Computed values

We ran DFT-r2SCAN on V4SiTe4S4 (F-43m, no. 216) and found that its density of states effective mass for electrons is 1.3 m₀, its electron effective density of states (Nc) at 300 K is 3.6e+19 cm^-3, its separation between the lowest conduction band and the next one of the same spin is 0.16 eV, its effective mass (holes) is 3.3 m₀, its valence band DOS mass is 3.7 m₀ and its VB effective density of states at 300 K is 1.8e+20 cm^-3.

We ran r2SCAN+U on NaFe3O5 (Pnnm) and found that its density of states effective mass for electrons is 14 m₀, its electron effective density of states (Nc) at 300 K is 1.3e+21 cm^-3, its separation between the lowest conduction band and the next one of the same spin is 0.00 eV, its effective mass (holes) is 1.3 m₀, its valence band DOS mass is 2.2 m₀ and its VB effective density of states at 300 K is 8.1e+19 cm^-3.

When Li2PbCl4 (I-42d, no. 122) is calculated with DFT-r2SCAN, the density of states effective mass for electrons is 1.3 m₀, the electron effective density of states (Nc) at 300 K is 3.8e+19 cm^-3, the energy separation to the next conduction band is 1.48 eV, the effective mass (holes) is 2.1 m₀, the valence band DOS mass is 7.2 m₀ and the VB effective density of states at 300 K is 4.9e+20 cm^-3.

We ran DFT-r2SCAN on Nd3AgSiS7 (P63, no. 173) and found that its density of states effective mass for electrons is 1.6 m₀, its electron effective density of states (Nc) at 300 K is 5.1e+19 cm^-3, its energy separation to the next conduction band is 0.53 eV, its effective mass (holes) is 1.5 m₀, its valence band DOS mass is 2.4 m₀ and its VB effective density of states at 300 K is 9.3e+19 cm^-3.

We ran r2SCAN+rVV10 on C8H8O4W (Aea2, no. 41) and found that its density of states effective mass for electrons is 3.9 m₀, its electron effective density of states (Nc) at 300 K is 1.9e+20 cm^-3, its energy separation to the next conduction band is 0.00 eV, its effective mass (holes) is 8.4 m₀, its valence band DOS mass is 9.0 m₀ and its VB effective density of states at 300 K is 6.8e+20 cm^-3.

When Ag3TaS4 (Pmn21, no. 31) is calculated with DFT-r2SCAN, the density of states effective mass for electrons is 4.7 m₀, the electron effective density of states (Nc) at 300 K is 2.6e+20 cm^-3, the energy separation to the next conduction band is 0.00 eV, the effective mass (holes) is 0.97 m₀, the valence band DOS mass is 0.95 m₀ and the VB effective density of states at 300 K is 2.3e+19 cm^-3.

We ran r2SCAN+U on Sr2NbMoO6 (Fm-3m, no. 225) and found that its density of states effective mass for electrons is 1.6 m₀, its electron effective density of states (Nc) at 300 K is 4.8e+19 cm^-3, its separation between the lowest conduction band and the next one of the same spin is 0.80 eV, its effective mass (holes) is 1.5 m₀, its valence band DOS mass is 3.0 m₀ and its VB effective density of states at 300 K is 1.3e+20 cm^-3.

When Ag(C6H4N2)2(NO3) (C2) is calculated with r2SCAN+rVV10, the density of states effective mass for electrons is 3.5 m₀, the electron effective density of states (Nc) at 300 K is 1.7e+20 cm^-3, the energy separation to the next conduction band is 0.06 eV, the effective mass (holes) is 5.1 m₀, the valence band DOS mass is 4.7 m₀ and the VB effective density of states at 300 K is 2.5e+20 cm^-3.

When Rb2Ac2ZrS6 (C2/m, no. 12) is calculated with r2SCAN+rVV10, the density of states effective mass for electrons is 0.95 m₀, the electron effective density of states (Nc) at 300 K is 2.3e+19 cm^-3, the energy separation to the next conduction band is 0.23 eV, the effective mass (holes) is 3.8 m₀, the valence band DOS mass is 6.9 m₀ and the VB effective density of states at 300 K is 4.5e+20 cm^-3.

When Ag2CuCoO4 (P2/m, no. 10) is calculated with r2SCAN+U, the density of states effective mass for electrons is 0.80 m₀, the electron effective density of states (Nc) at 300 K is 1.8e+19 cm^-3, the separation between the lowest conduction band and the next one of the same spin is 0.97 eV, the effective mass (holes) is 1.2 m₀, the valence band DOS mass is 2.1 m₀ and the VB effective density of states at 300 K is 7.7e+19 cm^-3.

When Ag(OH)F (P212121, no. 19) is calculated with DFT-r2SCAN, the density of states effective mass for electrons is 1.3 m₀, the electron effective density of states (Nc) at 300 K is 3.6e+19 cm^-3, the separation between the lowest conduction band and the next one of the same spin is 0.44 eV, the effective mass (holes) is 1.8 m₀, the valence band DOS mass is 3.4 m₀ and the VB effective density of states at 300 K is 1.6e+20 cm^-3.

We ran r2SCAN+U+rVV10 on Fe2GaCl8 (Cm, no. 8) and found that its density of states effective mass for electrons is 5.4 m₀, its electron effective density of states (Nc) at 300 K is 3.2e+20 cm^-3, its separation between the lowest conduction band and the next one of the same spin is 0.02 eV, its absolute energy difference between the majority- and minority-spin conduction band edges is 1.77 eV, its effective mass (holes) is 8.6 m₀ and its valence band DOS mass is 6.7 m₀.

We ran r2SCAN+rVV10 on Cs2LiLuBi2 (Ibam, no. 72) and found that its density of states effective mass for electrons is 0.75 m₀, its electron effective density of states (Nc) at 300 K is 1.6e+19 cm^-3, its energy separation to the next conduction band is 0.02 eV, its effective mass (holes) is 0.88 m₀, its valence band DOS mass is 1.6 m₀ and its VB effective density of states at 300 K is 5.2e+19 cm^-3.

We ran r2SCAN+U on CsCeIn2I6 (R3, no. 146) and found that its density of states effective mass for electrons is 29 m₀, its electron effective density of states (Nc) at 300 K is 3.9e+21 cm^-3, its separation between the lowest conduction band and the next one of the same spin is 0.00 eV, its absolute energy difference between the majority- and minority-spin conduction band edges is 0.89 eV, its effective mass (holes) is 0.74 m₀ and its valence band DOS mass is 0.63 m₀.

When Cs3UCl6 (P21/c, no. 14) is calculated with r2SCAN+U, the density of states effective mass for electrons is 0.39 m₀, the electron effective density of states (Nc) at 300 K is 6.1e+18 cm^-3, the separation between the lowest conduction band and the next one of the same spin is 0.12 eV, the absolute energy difference between the majority- and minority-spin conduction band edges is 0.06 eV, the valence band DOS mass is 35 m₀ and the VB effective density of states at 300 K is 5.3e+21 cm^-3.

We ran DFT-r2SCAN on frankdicksonite (BaF2) and found that its density of states effective mass for electrons is 0.51 m₀, its electron effective density of states (Nc) at 300 K is 9.1e+18 cm^-3, its energy separation to the next conduction band is 2.43 eV, its effective mass (holes) is 4.7 m₀, its valence band DOS mass is 25 m₀ and its VB effective density of states at 300 K is 3.1e+21 cm^-3.